Formula & Symmetry & System & Functional & Result \\
\hline
MnFe2Ni2 & R-3m, no. 166 & - & DFT-r2SCAN & DOS near EF (about ±0.4 eV) 0.744 states/eV per atom; degree of spin polarisation around EF -60.21 %; largest single-site spin moment (m_max) 3.640 μB \\
BaNi4Ga6 & P-6m2, no. 187 & V_Ni^× (8-fold site), periodic cell with 33 atoms & r2SCAN+rVV10 & DOS near EF (about ±0.4 eV) 0.421 states/eV per atom \\
ZrSn2Se6 & P-3m1 & neutral Zr vacancy, 36-atom cell & OFR2 & theoretical maximum bandgap in the neighbourhood of the Fermi energy 0.264 eV; theoretical E_LUMO − E_HOMO 0.000 eV \\
WSSe & Pnma, no. 62 & freestanding sheet, 2-layer stack & r2SCAN+D3(BJ) & E_vac − E_CBM 3.79 eV \\